Simulation summary

Crystal	Symmetry	System	Functional	Phonon frequency at which cumulative κ_lat reaches 50% of the total [1/cm]	Phonon frequency at which cumulative κ_lat reaches 90% of the total [1/cm]
CoO₈Pt₃	R-3m	for T = 600 K	r2SCAN+rVV10	88	190
Mn₂S₄Sr	Fdd2	for T = 300 K	r2SCAN	39	111
polar orthorhombic zirconia	-	for T = 600 K	r2SCAN	90	361
Ca2Zn2P3	C2/m	at 300 K	r2SCAN	55	158
hafnium germanate	I4₁/amd	for T = 600 K	r2SCAN	78	263
barium iron niobate	P6₃/mmc	for T = 600 K	r2SCAN+U	58	220
Ca4Hf4O11	Pm	at 600 K	r2SCAN	56	295
V2Te2O7F2	P-1	at 300 K	r2SCAN+U+rVV10	53	326
MnSnSr	P4/nmm	for T = 300 K	r2SCAN	51	112
B₄BaO₁₂Sb₂	C2/c	for T = 300 K	r2SCAN	57	211
F₆PdZr	R-3	for T = 300 K	r2SCAN	47	111
ordered In₀.₇₅Al₀.₂₅Sb	I-42m	for T = 300 K	r2SCAN+rVV10	28	63
double perovskite CoLa₂O₆Pt	-	for T = 600 K	r2SCAN+U	55	161
FeMg₂O₆Sb	R3	for T = 600 K	r2SCAN+U	83	167
As₂BaMg₂O₈	R-3	for T = 300 K	r2SCAN	74	309
CsErS₂	R-3m	for T = 300 K	r2SCAN+rVV10	50	107
digallium pentatelluride	I4/m	for T = 300 K	r2SCAN+rVV10	31	76
CdF₈Li₂Zr	I-4	for T = 300 K	r2SCAN	49	158
ordered In₀.₁₂₅Al₀.₈₇₅N	Cm	for T = 300 K	r2SCAN	92	321
AlCuF₆	R-3	for T = 300 K	r2SCAN	94	242
AgAlSSe	Cc	for T = 300 K	r2SCAN	31	247
NiGeF6	P-31c	at 300 K	r2SCAN+U	64	158
herderite (BeCaFO₄P)	-	for T = 600 K	r2SCAN	83	481
hexagonal perovskite Ba₃Cr₂O₉W	-	for T = 600 K	r2SCAN+U	59	254
Ca₆Se₅Te	C2/m	for T = 600 K	r2SCAN+rVV10	54	119
Na2Pr4O2Cl9	P21/m	at 300 K	r2SCAN	33	411
NiO₆PbSr₃	R-3c	for T = 600 K	r2SCAN+U	52	180
1T-platinum disulfide	P-3m1	for T = 300 K	r2SCAN+rVV10	90	139
orthorhombic lanthanum rhodate	-	for T = 300 K	r2SCAN	66	194
K4IrO4	C2/m	at 300 K	r2SCAN	49	164
Cs₃Sr₂Te₆U	C2/m	for T = 300 K	r2SCAN+rVV10	27	68
AgO₆ScSi₂	C2/c	for T = 600 K	r2SCAN	167	647